First-principles data

Mn5Si3-type Ti5Si3 by PBEsol => density of states within about 0.4 eV of the Fermi energy 0.700 states/eV per atom
LaAu4ZnAl2 [R-3m, rhombohedral], Sn_Zn, 1 in 4 by HSE06 => density of states within about 0.4 eV of the Fermi energy 0.359 states/eV per atom
CoAlSi [P2_1/m, monoclinic], Pd_Co, 1 in 12 by SOGGA11 => density of states within about 0.4 eV of the Fermi energy 0.464 states/eV per atom
Sr2InAuN2 [P4mm, tetragonal] by rMS-RPBEl => density of states within about 0.4 eV of the Fermi energy 0.697 states/eV per atom
HfZrAu2 [P4mm, tetragonal], O_i^{0}, 32-atom cell by WC => density of states within about 0.4 eV of the Fermi energy 0.490 states/eV per atom
Ti3IrRh2 [P4/mmm, tetragonal] by HSE06 => density of states within about 0.4 eV of the Fermi energy 0.712 states/eV per atom
Pd3Cu3In2 [Pmmm, orthorhombic], Ge_In, 1 in 8 by PBEsol => density of states within about 0.4 eV of the Fermi energy 0.335 states/eV per atom
CaTaAs2 [R-3m, rhombohedral], P_As, 1 in 14 by r2SCAN+D3(BJ)-ATM+SOC => density of states within about 0.4 eV of the Fermi energy 0.415 states/eV per atom
RuPdAs [F-43m, cubic], P_As, 1 in 16 by OFR2 => density of states within about 0.4 eV of the Fermi energy 0.502 states/eV per atom
Mg2ZrFeRh4 [P4/mmm, tetragonal], In_Mg (site 2 of 2), 1 in 8 by optB88-vdW => density of states within about 0.4 eV of the Fermi energy 0.483 states/eV per atom, electron spin polarization in an energy window around EF -39.42 %, total spin magnetic moment of the cell 17.16 μB, largest local magnetic moment (spin contribution) 3.180 μB
TiNbZn4 [F-43m, cubic] by r2SCAN+SOC => density of states within about 0.4 eV of the Fermi energy 0.933 states/eV per atom
HfNbTi2O8 [Pmm2, orthorhombic], V_O^{0} (site 5 of 8), 24-atom cell by HISS => density of states within about 0.4 eV of the Fermi energy 0.197 states/eV per atom
Hf4O [Pm-3m, cubic], Ti_Hf (14-fold site), 1 in 32 by r²SCAN => density of states within about 0.4 eV of the Fermi energy 0.675 states/eV per atom
PdCuZn2 [Fm-3m, cubic], Pd_Zn^{0}, 32-atom cell by MS1 => density of states within about 0.4 eV of the Fermi energy 0.332 states/eV per atom
Ti2NiAl3 [P6_3/mmc, hexagonal] by HSE12s => density of states within about 0.4 eV of the Fermi energy 0.310 states/eV per atom, electron spin polarization in an energy window around EF -15.31 %, largest local magnetic moment (spin contribution) 1.182 μB
BaPtAl2 [Cmcm, orthorhombic], V_Ba^{0}, 32-atom cell by optB88-vdW => density of states within about 0.4 eV of the Fermi energy 0.495 states/eV per atom